Computed values

bulk InAs (F-43m) in which O substitutes for 6.25% of the As (N_O = 1.1×10²¹ cm⁻³), periodic array of neutral dopants, at the undoped r2SCAN+rVV10 lattice, no spin-orbit coupling / r2SCAN (remark: not checked against measurements; its carriers are neither clearly free nor bound) / ΔE<sub>V</sub> on doping (host-core aligned) -0.128 eV / fraction of spectral weight preserved at the valence band edge 85 % / O contribution to the valence band maximum 1.9 %
GaN (P63mc) with Cd on 2.08% of the Ga sites (9.2×10²⁰ cm⁻³), periodic array of neutral dopants, at the undoped r2SCAN lattice, no spin-orbit coupling / LAK on r2SCAN geometries (remark: not checked against measurements) / ΔE<sub>V</sub> on doping (host-core aligned) 0.118 eV / fraction of spectral weight preserved at the valence band edge 72 % / Cd contribution to the valence band maximum 4.5 % / minority-minus-majority spin splitting of the valence band maximum (VBM) 0.090 eV / shift of the conduction band minimum on doping, referenced to the host atomic cores 0.031 eV / Bloch spectral weight of the CB edge 99 %
bulk SnO<sub>2</sub> (P42/mnm) in which W substitutes for 6.25 mol% of the Sn (dopant density 1.7×10²¹ cm⁻³), periodic array of neutral dopants, at the undoped r2SCAN lattice, no spin-orbit coupling / LAK on r2SCAN geometries (remark: not checked against measurements; dopant states pin the Fermi level, so the carrier count is an estimate) / ΔE<sub>V</sub> on doping (host-core aligned) -0.019 eV / fraction of spectral weight preserved at the valence band edge 100 % / W contribution to the valence band maximum 0.0 % / minority-minus-majority spin splitting of the valence band maximum (VBM) 0.006 eV / shift of the conduction band minimum on doping, referenced to the host atomic cores 0.162 eV / Bloch spectral weight of the CB edge 91 %
P42/mnm phase of SnO<sub>2</sub> in which tungsten substitutes for 2.08% of the tin atoms (5.7×10²⁰ dopants per cm³), periodic array of neutral dopants, at the undoped r2SCAN lattice, no spin-orbit coupling / LAK on r2SCAN geometries (remark: not checked against measurements) / ΔE<sub>V</sub> on doping (host-core aligned) -0.022 eV / fraction of spectral weight preserved at the valence band edge 98 % / W contribution to the valence band maximum 0.0 % / minority-minus-majority spin splitting of the valence band maximum (VBM) 0.000 eV / shift of the conduction band minimum on doping, referenced to the host atomic cores 0.030 eV / Bloch spectral weight of the CB edge 98 %
bulk SnO<sub>2</sub> (P42/mnm) in which Sb substitutes for 4.17 mol% of the Sn (dopant density 1.1×10²¹ cm⁻³), periodic array of neutral dopants, at the undoped r2SCAN lattice, no spin-orbit coupling / HSE06 on r2SCAN geometries (remark: not checked against measurements) / ΔE<sub>V</sub> on doping (host-core aligned) -0.047 eV / fraction of spectral weight preserved at the valence band edge 99 % / Sb contribution to the valence band maximum 0.0 % / shift of the conduction band minimum on doping, referenced to the host atomic cores -0.286 eV / Bloch spectral weight of the CB edge 98 % / percentage contribution of antimony to the conduction band minimum (CBM) 5.1 %
GaAs (F-43m) with O on 1.56% of the As sites (3.4×10²⁰ cm⁻³), periodic array of neutral dopants, at the undoped r2SCAN lattice, no spin-orbit coupling / r2SCAN (remark: not checked against measurements) / ΔE<sub>V</sub> on doping (host-core aligned) -0.035 eV / fraction of spectral weight preserved at the valence band edge 95 % / O contribution to the valence band maximum 0.5 %
Ge-site-doped SiGe (F-43m) with 7.3×10²⁰ Sn atoms per cm³ (3.12% of that sublattice), ordered alloy, periodic array of neutral dopants, at the undoped r2SCAN lattice, no spin-orbit coupling / r2SCAN (remark: not checked against measurements) / ΔE<sub>V</sub> on doping (host-core aligned) 0.025 eV / fraction of spectral weight preserved at the valence band edge 99 % / Sn contribution to the valence band maximum 3.1 % / shift of the conduction band minimum on doping, referenced to the host atomic cores 0.002 eV / Bloch spectral weight of the CB edge 99 % / percentage contribution of tin to the conduction band minimum (CBM) 1.8 %
As-site-doped InAs (F-43m) with 2.8×10²⁰ Si atoms per cm³ (1.56% of that sublattice), periodic array of neutral dopants, at the undoped r2SCAN+rVV10 lattice, no spin-orbit coupling / TASK on r2SCAN geometries (remark: not checked against measurements) / ΔE<sub>V</sub> on doping (host-core aligned) 0.065 eV / fraction of spectral weight preserved at the valence band edge 94 % / Si contribution to the valence band maximum 3.0 % / shift of the conduction band minimum on doping, referenced to the host atomic cores 0.052 eV / Bloch spectral weight of the CB edge 99 % / percentage contribution of silicon to the conduction band minimum (CBM) 0.6 %
monoclinic β-Ga<sub>2</sub>O<sub>3</sub> (C2/m) with 8.33% of the Ga atoms replaced by Zr (3.2×10²¹ cm⁻³), periodic array of neutral dopants, site beside 6 O, at the undoped r2SCAN lattice, no spin-orbit coupling / LAK on r2SCAN geometries (remark: not checked against measurements) / ΔE<sub>V</sub> on doping (host-core aligned) -0.146 eV / fraction of spectral weight preserved at the valence band edge 91 % / Zr contribution to the valence band maximum 0.2 % / shift of the conduction band minimum on doping, referenced to the host atomic cores 0.141 eV / Bloch spectral weight of the CB edge 91 % / percentage contribution of zirconium to the conduction band minimum (CBM) 1.9 %
2H-MoSe<sub>2</sub> (space group P63/mmc) doped with 2.0×10²¹ cm⁻³ niobium occupying 12.5% of the molybdenum sites, bulk layered crystal, periodic array of neutral dopants, at the undoped r2SCAN+rVV10 lattice, no spin-orbit coupling / r2SCAN on r2SCAN+rVV10 geometries (remark: not checked against measurements) / ΔE<sub>V</sub> on doping (host-core aligned) 0.178 eV / fraction of spectral weight preserved at the valence band edge 93 % / Nb contribution to the valence band maximum 9.6 % / shift of the conduction band minimum on doping, referenced to the host atomic cores 0.094 eV / Bloch spectral weight of the CB edge 94 % / percentage contribution of niobium to the conduction band minimum (CBM) 2.2 %
GaN (space group P6_3mc) doped with 6.1×10²⁰ cm⁻³ of Ge replacing 1.39% of the N atoms, periodic array of neutral dopants, at the undoped r2SCAN lattice, no spin-orbit coupling / TASK on r2SCAN geometries (remark: not checked against measurements) / ΔE<sub>V</sub> on doping (host-core aligned) -0.063 eV / fraction of spectral weight preserved at the valence band edge 77 % / Ge contribution to the valence band maximum 0.7 % / minority-minus-majority spin splitting of the valence band maximum (VBM) 0.012 eV / shift of the conduction band minimum on doping, referenced to the host atomic cores 0.051 eV / Bloch spectral weight of the CB edge 96 %
Si<sub>3</sub>Ge (space group P-4m2) with 4.17% of the Si atoms replaced by B (1.5×10²¹ cm⁻³), ordered alloy, periodic array of neutral dopants, site beside 4 Si, at the undoped r2SCAN lattice, site symmetry -42m, no spin-orbit coupling / r2SCAN (remark: not checked against measurements; another form is close in energy, and other methods may prefer it) / ΔE<sub>V</sub> on doping (host-core aligned) 0.143 eV / fraction of spectral weight preserved at the valence band edge 99 % / B contribution to the valence band maximum 3.6 % / shift of the conduction band minimum on doping, referenced to the host atomic cores 0.046 eV / Bloch spectral weight of the CB edge 99 % / percentage contribution of boron to the conduction band minimum (CBM) 0.0 %
4H-SiC (P63mc) with In on 2.08% of the C sites (1.0×10²¹ cm⁻³), periodic array of neutral dopants, site beside 4 Si (hexagonal), at the undoped r2SCAN lattice, site symmetry 3m, no spin-orbit coupling / r2SCAN (remark: not checked against measurements; another form is close in energy, and other methods may prefer it) / ΔE<sub>V</sub> on doping (host-core aligned) -0.176 eV / fraction of spectral weight preserved at the valence band edge 78 % / In contribution to the valence band maximum 1.5 % / minority-minus-majority spin splitting of the valence band maximum (VBM) 0.019 eV / shift of the conduction band minimum on doping, referenced to the host atomic cores 0.018 eV / Bloch spectral weight of the CB edge 92 %
β-Ga<sub>2</sub>O<sub>3</sub>:Sn (C2/m, [Sn] = 6.3×10²⁰ cm⁻³, on 1.67% of Ga sites), periodic array of neutral dopants, site beside 6 O, at the undoped r2SCAN lattice, site symmetry m, no spin-orbit coupling / LAK on r2SCAN geometries (remark: not checked against measurements) / ΔE<sub>V</sub> on doping (host-core aligned) -0.026 eV / fraction of spectral weight preserved at the valence band edge 98 % / Sn contribution to the valence band maximum 0.0 % / shift of the conduction band minimum on doping, referenced to the host atomic cores -0.063 eV / Bloch spectral weight of the CB edge 99 % / percentage contribution of tin to the conduction band minimum (CBM) 2.4 %
As-site-doped InAs (F-43m) with 2.8×10²⁰ O atoms per cm³ (1.56% of that sublattice), periodic array of neutral dopants, at the undoped r2SCAN+rVV10 lattice, no spin-orbit coupling / r2SCAN (remark: not checked against measurements; its carriers are neither clearly free nor bound) / ΔE<sub>V</sub> on doping (host-core aligned) -0.028 eV / fraction of spectral weight preserved at the valence band edge 95 % / O contribution to the valence band maximum 0.4 %
Ge-substituted ZnO (P63mc, Zn-site dopant fraction 2.78%, dopant concentration 1.2×10²¹ cm⁻³), periodic array of neutral dopants, at the undoped r2SCAN lattice, no spin-orbit coupling / TASK on r2SCAN geometries (remark: not checked against measurements) / ΔE<sub>V</sub> on doping (host-core aligned) -0.019 eV / fraction of spectral weight preserved at the valence band edge 87 % / Ge contribution to the valence band maximum 0.0 % / shift of the conduction band minimum on doping, referenced to the host atomic cores -0.285 eV / Bloch spectral weight of the CB edge 94 % / percentage contribution of germanium to the conduction band minimum (CBM) 4.6 %
3C-SiC (F-43m) with Al on 3.7% of the Si sites (1.8×10²¹ cm⁻³), periodic array of neutral dopants, at the undoped r2SCAN lattice, no spin-orbit coupling / r2SCAN (remark: not checked against measurements) / ΔE<sub>V</sub> on doping (host-core aligned) 0.130 eV / fraction of spectral weight preserved at the valence band edge 87 % / Al contribution to the valence band maximum 3.3 % / shift of the conduction band minimum on doping, referenced to the host atomic cores 0.084 eV / Bloch spectral weight of the CB edge 99 % / percentage contribution of aluminum to the conduction band minimum (CBM) 1.7 %
β-Ga2O3 (C2/m) with Sb on 4.17% of the Ga sites (1.6×10²¹ cm⁻³), periodic array of neutral dopants, site beside 6 O, at the undoped r2SCAN lattice, site symmetry m, no spin-orbit coupling / LAK on r2SCAN geometries (remark: not checked against measurements; another form is close in energy, and other methods may prefer it) / ΔE<sub>V</sub> on doping (host-core aligned) -0.028 eV / fraction of spectral weight preserved at the valence band edge 94 % / Sb contribution to the valence band maximum 0.2 %
Ga-substituted ZnO (P63mc, Zn-site dopant fraction 2.78%, dopant concentration 1.2×10²¹ cm⁻³), periodic array of neutral dopants, at the undoped r2SCAN lattice, no spin-orbit coupling / r2SCAN (remark: not checked against measurements) / ΔE<sub>V</sub> on doping (host-core aligned) -0.029 eV / fraction of spectral weight preserved at the valence band edge 92 % / Ga contribution to the valence band maximum 0.1 % / shift of the conduction band minimum on doping, referenced to the host atomic cores -0.094 eV / Bloch spectral weight of the CB edge 99 % / percentage contribution of gallium to the conduction band minimum (CBM) 2.4 %
SiGe (F-43m) with Ga on 3.7% of the Ge sites (8.7×10²⁰ cm⁻³), ordered alloy, periodic array of neutral dopants, at the undoped r2SCAN lattice, no spin-orbit coupling / HSE06 on r2SCAN geometries (remark: not checked against measurements) / ΔE<sub>V</sub> on doping (host-core aligned) 0.162 eV / fraction of spectral weight preserved at the valence band edge 95 % / Ga contribution to the valence band maximum 4.8 % / shift of the conduction band minimum on doping, referenced to the host atomic cores 0.064 eV / Bloch spectral weight of the CB edge 99 % / percentage contribution of gallium to the conduction band minimum (CBM) 1.3 %
R3m InGaZnO<sub>4</sub> with Lu substituted for 6.25% of the Zn atoms (7.7×10²⁰ cm⁻³), crystal with Ga and Zn in separate layers, periodic array of neutral dopants, at the undoped r2SCAN lattice, no spin-orbit coupling / TASK on r2SCAN geometries (remark: not checked against measurements) / ΔE<sub>V</sub> on doping (host-core aligned) -0.080 eV / fraction of spectral weight preserved at the valence band edge 87 % / Lu contribution to the valence band maximum 0.3 % / shift of the conduction band minimum on doping, referenced to the host atomic cores -0.032 eV / Bloch spectral weight of the CB edge 99 % / percentage contribution of lutetium to the conduction band minimum (CBM) 0.7 %
Ga-doped Si (Fd-3m, 3.12 at.% substitutional Ga, 1.5×10²¹ cm⁻³), periodic array of neutral dopants, at the undoped r2SCAN lattice, no spin-orbit coupling / HSE06 on r2SCAN geometries (remark: not checked against measurements) / ΔE<sub>V</sub> on doping (host-core aligned) 0.222 eV / fraction of spectral weight preserved at the valence band edge 93 % / Ga contribution to the valence band maximum 8.1 % / shift of the conduction band minimum on doping, referenced to the host atomic cores 0.093 eV / Bloch spectral weight of the CB edge 99 % / percentage contribution of gallium to the conduction band minimum (CBM) 3.1 %
monoclinic β-Ga<sub>2</sub>O<sub>3</sub> (C2/m) with 4.17% of the Ga atoms replaced by Zr (1.6×10²¹ cm⁻³), periodic array of neutral dopants, site beside 6 O, at the undoped r2SCAN lattice, site symmetry m, no spin-orbit coupling / LAK on r2SCAN geometries (remark: not checked against measurements) / ΔE<sub>V</sub> on doping (host-core aligned) -0.069 eV / fraction of spectral weight preserved at the valence band edge 94 % / Zr contribution to the valence band maximum 0.0 % / shift of the conduction band minimum on doping, referenced to the host atomic cores 0.072 eV / Bloch spectral weight of the CB edge 95 % / percentage contribution of zirconium to the conduction band minimum (CBM) 0.9 %
Fd-3m Ge_(1−x)Al_x with x = 0.781% (3.4×10²⁰ substitutional Al atoms per cm³), periodic array of neutral dopants, at the undoped r2SCAN lattice, no spin-orbit coupling, conduction band edge taken at L / LAK on r2SCAN geometries (remark: not checked against measurements) / ΔE<sub>V</sub> on doping (host-core aligned) 0.046 eV / fraction of spectral weight preserved at the valence band edge 98 % / Al contribution to the valence band maximum 0.9 % / shift of the conduction band minimum on doping, referenced to the host atomic cores 0.029 eV / Bloch spectral weight of the CB edge 98 % / percentage contribution of aluminum to the conduction band minimum (CBM) 0.1 %
Ge-doped 3C-SiC (F-43m, 4.5×10²⁰ cm⁻³, 0.926% of Si sites substituted), periodic array of neutral dopants, at the undoped r2SCAN lattice, no spin-orbit coupling / TASK on r2SCAN geometries (remark: not checked against measurements) / ΔE<sub>V</sub> on doping (host-core aligned) 0.004 eV / fraction of spectral weight preserved at the valence band edge 100 % / Ge contribution to the valence band maximum 0.4 % / shift of the conduction band minimum on doping, referenced to the host atomic cores 0.007 eV / Bloch spectral weight of the CB edge 100 % / percentage contribution of germanium to the conduction band minimum (CBM) 0.8 %
P42/mnm phase of SnO<sub>2</sub> in which molybdenum substitutes for 3.12% of the tin atoms (8.6×10²⁰ dopants per cm³), periodic array of neutral dopants, at the undoped r2SCAN lattice, no spin-orbit coupling / r2SCAN (remark: not checked against measurements; dopant states pin the Fermi level, so the carrier count is an estimate) / ΔE<sub>V</sub> on doping (host-core aligned) -0.004 eV / fraction of spectral weight preserved at the valence band edge 100 % / Mo contribution to the valence band maximum 0.0 % / minority-minus-majority spin splitting of the valence band maximum (VBM) 0.004 eV / shift of the conduction band minimum on doping, referenced to the host atomic cores 0.107 eV / Bloch spectral weight of the CB edge 96 %
Si<sub>3</sub>Ge (P-4m2) doped with 2.5×10²⁰ cm⁻³ phosphorus (0.694% of the Si sites), ordered alloy, periodic array of neutral dopants, site beside 4 Si, at the undoped r2SCAN lattice, site symmetry -42m, no spin-orbit coupling / LAK on r2SCAN geometries (remark: not checked against measurements; another form is close in energy, and other methods may prefer it) / ΔE<sub>V</sub> on doping (host-core aligned) -0.014 eV / fraction of spectral weight preserved at the valence band edge 98 % / P contribution to the valence band maximum 0.3 % / shift of the conduction band minimum on doping, referenced to the host atomic cores -0.016 eV / Bloch spectral weight of the CB edge 100 % / percentage contribution of phosphorus to the conduction band minimum (CBM) 0.5 %
R3m InGaZnO<sub>4</sub> with 11.1% of the Ga atoms replaced by Ce (1.4×10²¹ cm⁻³), crystal with Ga and Zn in separate layers, periodic array of neutral dopants, at the undoped r2SCAN lattice, no spin-orbit coupling / LAK on r2SCAN geometries (remark: not checked against measurements; dopant states pin the Fermi level, so the carrier count is an estimate) / ΔE<sub>V</sub> on doping (host-core aligned) 0.005 eV / fraction of spectral weight preserved at the valence band edge 94 % / Ce contribution to the valence band maximum 0.2 % / minority-minus-majority spin splitting of the valence band maximum (VBM) 0.003 eV / shift of the conduction band minimum on doping, referenced to the host atomic cores 0.118 eV / Bloch spectral weight of the CB edge 76 %
In-site-doped InAs (F-43m) with 6.6×10²⁰ Sn atoms per cm³ (3.7% of that sublattice), periodic array of neutral dopants, at the undoped r2SCAN+rVV10 lattice, no spin-orbit coupling / HSE06 on r2SCAN geometries (remark: not checked against measurements) / ΔE<sub>V</sub> on doping (host-core aligned) -0.046 eV / fraction of spectral weight preserved at the valence band edge 99 % / Sn contribution to the valence band maximum 0.6 % / shift of the conduction band minimum on doping, referenced to the host atomic cores -0.160 eV / Bloch spectral weight of the CB edge 95 % / percentage contribution of tin to the conduction band minimum (CBM) 4.4 %
Sn-doped 3C-SiC (F-43m, 7.6×10²⁰ cm⁻³, 1.56% of C sites substituted), periodic array of neutral dopants, at the undoped r2SCAN lattice, no spin-orbit coupling / TASK on r2SCAN geometries (remark: not checked against measurements) / ΔE<sub>V</sub> on doping (host-core aligned) -0.138 eV / fraction of spectral weight preserved at the valence band edge 83 % / Sn contribution to the valence band maximum 1.5 % / shift of the conduction band minimum on doping, referenced to the host atomic cores -0.027 eV / Bloch spectral weight of the CB edge 97 % / percentage contribution of tin to the conduction band minimum (CBM) 1.9 %
SiC (polytype 4H, P63mc) with 7.6×10²⁰ cm⁻³ of As impurities at 1.56% occupancy of the Si sublattice, periodic array of neutral dopants, site beside 4 C (quasi-cubic), at the undoped r2SCAN lattice, site symmetry 3m, no spin-orbit coupling / HSE06 on r2SCAN geometries (remark: not checked against measurements; another form is close in energy, and other methods may prefer it) / ΔE<sub>V</sub> on doping (host-core aligned) -0.023 eV / fraction of spectral weight preserved at the valence band edge 99 % / As contribution to the valence band maximum 0.2 % / shift of the conduction band minimum on doping, referenced to the host atomic cores -0.067 eV / Bloch spectral weight of the CB edge 86 % / percentage contribution of arsenic to the conduction band minimum (CBM) 3.1 %
bulk InAs (F-43m) in which Sn substitutes for 6.25% of the In (N_Sn = 1.1×10²¹ cm⁻³), periodic array of neutral dopants, at the undoped r2SCAN+rVV10 lattice, no spin-orbit coupling / r2SCAN (remark: not checked against measurements) / ΔE<sub>V</sub> on doping (host-core aligned) -0.071 eV / fraction of spectral weight preserved at the valence band edge 99 % / Sn contribution to the valence band maximum 1.0 % / shift of the conduction band minimum on doping, referenced to the host atomic cores -0.160 eV / Bloch spectral weight of the CB edge 97 % / percentage contribution of tin to the conduction band minimum (CBM) 3.9 %